Calculated properties

According to r²SCAN, an O atom (bonded to 4 Zn; 3.15 Å from the defect) at interstitial H (charge +1; as a hydroxyl; nearest metals Ga at 2.3 Å, Zn at 2.6 Å, Zn at 2.6 Å, Ga at 3.1 Å and Zn at 3.1 Å) in a-GaZnO (Ga:Zn = 2:1) (remark: such values missed their lab check; a learned potential made the glass; the sign means little, as η is near 1) has a nuclear quadrupole coupling constant C_Q of ¹⁷O of 1.91 MHz and an asymmetry parameter η of the electric field gradient tensor of 0.97.

According to r²SCAN, an O atom (bonded to 1 In and 3 Zn; 3.42 Å from the defect) at an O vacancy holding one H (charge -1; as H on metal; the missing O was bonded to 1 In and 3 Zn; nearest metals In at 1.5 Å, Zn at 1.8 Å, Zn at 1.9 Å, Zn at 2.2 Å and In at 3.3 Å) in a-InZnO (In:Zn = 1:3) (remark: such values missed their lab check; a learned potential made the glass; it may ionize in a larger cell; metals trap two of the electrons, and in HSE06 such forms are almost never as stable as charge +1) has a nuclear quadrupole coupling constant C_Q of ¹⁷O of 1.51 MHz and an asymmetry parameter η of the electric field gradient tensor of 0.78.

At the r²SCAN level, an O atom (bonded to 2 In and 2 Ga; 3.98 Å from the defect) at interstitial H (charge -1; as H on metal; nearest metals In at 1.9 Å, In at 2.0 Å, Zn at 2.7 Å, Ga at 2.9 Å and In at 3.4 Å) in amorphous In-Ga-Zn-O (In:Ga:Zn = 3:1:1) (remark: such values missed their lab check; a learned potential made the glass; usually not the lowest form at this charge) shows a nuclear quadrupole coupling constant C_Q of ¹⁷O of 2.37 MHz and an asymmetry parameter η of the electric field gradient tensor of 0.60.

At the LAK on r2SCAN geometries level, an O atom (bonded to 4 Zn; 2.72 Å from the defect) at an O vacancy (charge +2; the missing O was bonded to 4 Zn; nearest metals Zn at 1.7 Å, Zn at 2.4 Å, Zn at 2.7 Å, Zn at 2.9 Å and In at 3.1 Å) in a-InZnO (In:Zn = 1:5) (remark: such values missed their lab check; a learned potential made the glass; includes a lasting rearrangement of the glass) shows a nuclear quadrupole coupling constant C_Q of ¹⁷O of -2.29 MHz.

At the r2SCAN with semicore states level, an O atom (bonded to 1 In and 2 Ga at 1.97 to 2.12 Å) in a-InGaO (In:Ga = 1:2) (sample 4, generated by quenching, no defect introduced) (remark: such values missed their lab check; a learned potential made the glass) shows a nuclear quadrupole coupling constant C_Q of ¹⁷O of 5.05 MHz.

At the HSE06 on r2SCAN geometries level, an O atom (bonded to 2 In, 1 Ga and 1 Zn; 3.35 Å from the defect) at an O vacancy holding one H (charge -1; as H on metal; the missing O was bonded to 1 In, 1 Ga and 2 Zn; nearest metals Zn at 1.3 Å, Ga at 1.9 Å, Zn at 1.9 Å, In at 2.6 Å and Ga at 3.2 Å) in amorphous InGaZnO4 (cooled at 3 K/ps) (remark: such values missed their lab check; a learned potential made the glass; it may ionize in a larger cell; metals trap two of the electrons, and in HSE06 such forms are almost never as stable as charge +1) shows a nuclear quadrupole coupling constant C_Q of ¹⁷O of 5.47 MHz.

At the LAK on r2SCAN geometries level, an O atom (bonded to 3 Ga and 1 Zn at 1.82 to 2.14 Å) in amorphous In-Ga-Zn-O (In:Ga:Zn = 1:4:1) (sample 5, generated by quenching, no defect introduced) (remark: such values missed their lab check; a learned potential made the glass) shows a nuclear quadrupole coupling constant C_Q of ¹⁷O of -2.96 MHz.

At the r²SCAN level, an O atom (bonded to 4 Zn; 3.93 Å from the defect) at interstitial H (charge -1; as a hydroxyl; nearest metals Zn at 2.3 Å, Zn at 2.4 Å, Ga at 2.6 Å, Zn at 2.6 Å and In at 3.0 Å) in amorphous In-Ga-Zn-O (In:Ga:Zn = 1:3:6) (remark: such values missed their lab check; a learned potential made the glass; metals trap two of the electrons, and in HSE06 such forms are almost never as stable as charge +1; includes a lasting rearrangement of the glass; the sign means little, as η is near 1) shows a nuclear quadrupole coupling constant C_Q of ¹⁷O of -1.58 MHz and an asymmetry parameter η of the electric field gradient tensor of 0.96.

At the HSE06 on r2SCAN geometries level, an O atom (bonded to 1 In and 3 Zn; 3.23 Å from the defect) at interstitial H (charge -1; as H on metal; nearest metals Zn at 1.6 Å, In at 1.9 Å, Zn at 2.1 Å, Zn at 2.6 Å and Zn at 3.2 Å) in a-InZnO (In:Zn = 1:2) (remark: such values missed their lab check; a learned potential made the glass; usually not the lowest form at this charge; the sign means little, as η is near 1) shows a nuclear quadrupole coupling constant C_Q of ¹⁷O of -1.87 MHz.

At the LAK on r2SCAN geometries level, an O atom (bonded to 3 In and 1 Zn at 2.03 to 2.35 Å) in amorphous In-Ga-Zn-O (In:Ga:Zn = 5:1:6) (sample 7, generated by quenching, no defect introduced) (remark: such values missed their lab check; a learned potential made the glass) shows a nuclear quadrupole coupling constant C_Q of ¹⁷O of -3.00 MHz.

At the HSE06 on r2SCAN geometries level, an O atom (bonded to 2 Ga and 2 Zn; 3.32 Å from the defect) at an O vacancy (charge +2; the missing O was bonded to 1 In, 1 Ga and 2 Zn; nearest metals Ga at 2.0 Å, Zn at 2.1 Å, Zn at 2.5 Å, In at 2.7 Å and Ga at 3.5 Å) in amorphous In-Ga-Zn-O (In:Ga:Zn = 1:3:2) (remark: such values missed their lab check; a learned potential made the glass; includes a lasting rearrangement of the glass) shows a nuclear quadrupole coupling constant C_Q of ¹⁷O of 2.42 MHz.

According to LAK on r2SCAN geometries, an O atom (bonded to 3 In; 1.88 Å from the defect) at interstitial H (charge +1; as a hydroxyl; nearest metals In at 2.6 Å, In at 2.8 Å, In at 2.9 Å, In at 2.9 Å and In at 3.1 Å) in a-InZnO (In:Zn = 5:1) (remark: such values missed their lab check; a learned potential made the glass) has a nuclear quadrupole coupling constant C_Q of ¹⁷O of 3.65 MHz.

According to HSE06 on r2SCAN geometries, an O atom (bonded to 2 In and 2 Ga; 3.85 Å from the defect) at interstitial H (charge +1; as a hydroxyl; nearest metals Ga at 2.4 Å, Ga at 2.5 Å, In at 2.7 Å, Ga at 2.9 Å and Ga at 3.0 Å) in amorphous In-Ga-Zn-O (In:Ga:Zn = 2:3:1) (remark: such values missed their lab check; a learned potential made the glass) has a nuclear quadrupole coupling constant C_Q of ¹⁷O of 1.93 MHz.

According to LAK on r2SCAN geometries, an O atom (bonded to 4 In; 3.90 Å from the defect) at interstitial H (charge -1; as a hydroxyl; nearest metals In at 2.5 Å, In at 2.6 Å, In at 2.7 Å, In at 2.8 Å and In at 2.9 Å) in glassy In2O3 (remark: such values missed their lab check; a learned potential made the glass; it may ionize in a larger cell; metals trap two of the electrons, and in HSE06 such forms are almost never as stable as charge +1; includes a lasting rearrangement of the glass) has a nuclear quadrupole coupling constant C_Q of ¹⁷O of 2.63 MHz.

At the r²SCAN level, an O atom (bonded to 1 Ga and 2 Zn; 2.92 Å from the defect) at an O vacancy (charge +2; the missing O was bonded to 1 Ga and 2 Zn; nearest metals Zn at 1.7 Å, Ga at 2.6 Å, Zn at 3.1 Å, Zn at 3.2 Å and Ga at 3.3 Å) in a-GaZnO (Ga:Zn = 1:2) (remark: such values missed their lab check; a learned potential made the glass) shows a nuclear quadrupole coupling constant C_Q of ¹⁷O of 3.31 MHz and an asymmetry parameter η of the electric field gradient tensor of 0.83.

At the HSE06 on r2SCAN geometries level, an O atom (neighbours Ga at 1.84 Å (which has 4 O), Ga at 1.86 Å (4 O), Ga at 1.98 Å (3 O); 2.16 Å from the defect) at an O vacancy (charge 0; the missing O was bonded to 3 Ga; nearest metals Ga at 1.4 Å, Ga at 1.6 Å, Ga at 2.3 Å, Ga at 3.1 Å and Ga at 3.6 Å) in glassy Ga2O3 (remark: such values missed their lab check; a learned potential made the glass) shows a nuclear quadrupole coupling constant C_Q of ¹⁷O of 6.50 MHz and an asymmetry parameter η of the electric field gradient tensor of 0.25.

According to r²SCAN, an O atom (bonded to 1 In and 2 Ga; 3.13 Å from the defect) at interstitial H (charge +1; as a hydroxyl; nearest metals Ga at 2.5 Å, In at 2.6 Å, Ga at 2.6 Å, In at 2.6 Å and Ga at 2.7 Å) in a-InGaO (In:Ga = 1:5) (remark: such values missed their lab check; a learned potential made the glass) has a nuclear quadrupole coupling constant C_Q of ¹⁷O of 4.63 MHz and an asymmetry parameter η of the electric field gradient tensor of 0.59.

At the r²SCAN level, an O atom (bonded to 2 Ga and 1 Zn; 3.53 Å from the defect) at interstitial H (charge +1; as a hydroxyl; nearest metals Ga at 2.4 Å, Zn at 2.6 Å, Zn at 2.6 Å, Ga at 2.6 Å and Zn at 2.7 Å) in a-GaZnO (Ga:Zn = 1:1) (remark: such values missed their lab check; a learned potential made the glass) shows a nuclear quadrupole coupling constant C_Q of ¹⁷O of 4.75 MHz and an asymmetry parameter η of the electric field gradient tensor of 0.64.

At the HSE06 on r2SCAN geometries level, an O atom (bonded to 1 In and 2 Ga; 2.76 Å from the defect) at an O vacancy holding one H (charge -1; as H on metal; the missing O was bonded to 1 In and 2 Ga; nearest metals In at 1.7 Å, Ga at 1.9 Å, Ga at 2.4 Å, In at 3.2 Å and Ga at 3.4 Å) in amorphous In-Ga oxide (In:Ga = 2:1) (remark: such values missed their lab check; a learned potential made the glass; it may ionize in a larger cell; metals trap two of the electrons, and in HSE06 such forms are almost never as stable as charge +1) shows a nuclear quadrupole coupling constant C_Q of ¹⁷O of 5.56 MHz.

At the LAK on r2SCAN geometries level, an O atom (bonded to 2 In, 1 Ga and 1 Zn; 3.24 Å from the defect) at an O vacancy (charge 0; the missing O was bonded to 1 In and 2 Ga; nearest metals Ga at 1.5 Å, Ga at 1.7 Å, In at 2.7 Å, Ga at 3.3 Å and Zn at 3.6 Å) in amorphous In-Ga-Zn oxide (In:Ga:Zn = 3:2:1) (remark: such values missed their lab check; a learned potential made the glass; the sign means little, as η is near 1) shows a nuclear quadrupole coupling constant C_Q of ¹⁷O of -2.60 MHz.

According to LAK on r2SCAN geometries, an O atom (bonded to 1 Ga and 2 Zn; 2.72 Å from the defect) at an O vacancy (charge 0; the missing O was bonded to 1 Ga and 3 Zn; nearest metals Zn at 1.4 Å, Zn at 1.8 Å, Zn at 1.9 Å, Ga at 3.0 Å and Zn at 3.4 Å) in a-GaZnO (Ga:Zn = 1:5) (remark: such values missed their lab check; a learned potential made the glass; includes a lasting rearrangement of the glass) has a nuclear quadrupole coupling constant C_Q of ¹⁷O of 2.98 MHz.

At the LAK on r2SCAN geometries level, an O atom (bonded to 1 In and 4 Zn at 1.90 to 2.25 Å) in amorphous In-Ga-Zn-O (In:Ga:Zn = 2:1:3) (sample 4, generated by quenching, no defect introduced) (remark: such values missed their lab check; a learned potential made the glass; the sign means little, as η is near 1) shows a nuclear quadrupole coupling constant C_Q of ¹⁷O of 1.05 MHz.

At the LAK on r2SCAN geometries level, an O atom (bonded to 2 In and 1 Zn; to 2 In and 2 Zn without the defect; 2.90 Å from the defect) at an O vacancy holding one H (charge +1; as H on metal; the missing O was bonded to 1 In, 1 Ga and 1 Zn; nearest metals Ga at 1.7 Å, Zn at 1.8 Å, In at 2.3 Å, Zn at 3.4 Å and In at 3.5 Å) in amorphous In-Ga-Zn-O (In:Ga:Zn = 5:1:3) (remark: such values missed their lab check; a learned potential made the glass) shows a nuclear quadrupole coupling constant C_Q of ¹⁷O of 4.79 MHz.

At the r2SCAN with semicore states level, an O atom (bonded to 3 Ga at 1.84 to 1.88 Å) in a-GaZnO (Ga:Zn = 5:1) (sample 6, generated by quenching, no defect introduced) (remark: such values missed their lab check; a learned potential made the glass) shows a nuclear quadrupole coupling constant C_Q of ¹⁷O of 5.50 MHz.

At the HSE06 on r2SCAN geometries level, an O atom (bonded to 3 In and 1 Zn; 3.74 Å from the defect) at interstitial H (charge -1; as a hydroxyl; nearest metals Ga at 2.3 Å, Ga at 2.4 Å, In at 2.8 Å, In at 2.8 Å and Zn at 2.9 Å) in amorphous In-Ga-Zn-O (In:Ga:Zn = 1:1:2) (remark: such values missed their lab check; a learned potential made the glass; it may ionize in a larger cell; metals trap two of the electrons, and in HSE06 such forms are almost never as stable as charge +1; includes a lasting rearrangement of the glass; the sign means little, as η is near 1) shows a nuclear quadrupole coupling constant C_Q of ¹⁷O of 2.59 MHz.

According to LAK on r2SCAN geometries, an O atom (bonded to 1 In and 3 Zn; 3.02 Å from the defect) at an O vacancy (charge 0; the missing O was bonded to 1 In and 2 Zn; nearest metals Zn at 1.4 Å, Zn at 1.7 Å, In at 1.9 Å, Zn at 3.4 Å and Zn at 3.5 Å) in a-InZnO (In:Zn = 1:1) (remark: such values missed their lab check; a learned potential made the glass) has a nuclear quadrupole coupling constant C_Q of ¹⁷O of -2.15 MHz.

At the LAK on r2SCAN geometries level, an O atom (bonded to 1 Ga and 3 Zn at 1.85 to 2.19 Å) in amorphous In-Ga-Zn oxide (In:Ga:Zn = 1:1:4) (defect-free, quenched sample 5) (remark: such values missed their lab check; a learned potential made the glass) shows a nuclear quadrupole coupling constant C_Q of ¹⁷O of -2.90 MHz.

At the HSE06 on r2SCAN geometries level, an O atom (bonded to 3 In; 3.82 Å from the defect) at an O vacancy holding one H (charge +1; as H on metal; the missing O was bonded to 1 In and 2 Ga; nearest metals Ga at 1.6 Å, In at 2.1 Å, Ga at 2.1 Å, In at 3.5 Å and Ga at 3.7 Å) in a-InGaO (In:Ga = 1:1) (remark: such values missed their lab check; a learned potential made the glass) shows a nuclear quadrupole coupling constant C_Q of ¹⁷O of 5.34 MHz.

According to HSE06 on r2SCAN geometries, an O atom (of a hydroxyl; neighbours Zn at 2.02 Å (which has 4 O), In at 2.22 Å (6 O), In at 2.28 Å (6 O); H at 0.989 Å; 0.99 Å from the defect) at interstitial H (charge -1; as a hydroxyl; nearest metals Zn at 2.3 Å, Ga at 2.6 Å, In at 2.7 Å, In at 2.7 Å and In at 2.8 Å) in amorphous In-Ga-Zn-O (In:Ga:Zn = 1:2:1) (remark: such values missed their lab check; a learned potential made the glass; metals trap two of the electrons, and in HSE06 such forms are almost never as stable as charge +1; includes a lasting rearrangement of the glass) has a nuclear quadrupole coupling constant C_Q of ¹⁷O of -4.67 MHz and an asymmetry parameter η of the electric field gradient tensor of 0.77.

At the HSE06 on r2SCAN geometries level, an O atom (bonded to 4 In; 2.78 Å from the defect) at an O vacancy holding two H (charge +2; as one H on metal and a hydroxyl; the missing O was bonded to 4 In; nearest metals In at 2.1 Å, In at 2.3 Å, In at 2.5 Å, In at 2.6 Å and Ga at 3.3 Å) in amorphous In-Ga-Zn-O (In:Ga:Zn = 4:1:1) (remark: such values missed their lab check; a learned potential made the glass) shows a nuclear quadrupole coupling constant C_Q of ¹⁷O of 2.15 MHz.

According to LAK on r2SCAN geometries, an O atom (bonded to 2 Ga and 1 Zn; 3.36 Å from the defect) at two interstitial H from a split H2 (charge 0; as one H on metal and a hydroxyl; the metals nearest to either H are In at 1.9 Å, Zn at 2.4 Å, Zn at 2.4 Å, Zn at 2.5 Å and Zn at 2.5 Å) in amorphous In-Ga-Zn-O (In:Ga:Zn = 2:1:2) (remark: such values missed their lab check; a learned potential made the glass) has a nuclear quadrupole coupling constant C_Q of ¹⁷O of 3.61 MHz.

At the r2SCAN with semicore states level, an O atom (bonded to 4 In at 2.14 to 2.31 Å) in a-InGaO (In:Ga = 3:1) (sample 6, generated by quenching, no defect introduced) (remark: such values missed their lab check; a learned potential made the glass) shows a nuclear quadrupole coupling constant C_Q of ¹⁷O of -3.03 MHz.